ordered YSc0.5In0.5N2 (space group P4/mmm), (001)-plane biaxial strain: +3%, cell clamped out of plane
functional: r2SCAN meta-GGA
remark: without LO-TO splitting
highest zone-center phonon: 491 cm⁻¹

S2 Se2 Ti1 W1 (space group P-6m2)
functional: GFN1-xTB (tight binding)
remark: without LO-TO splitting
highest zone-center phonon: 435 cm⁻¹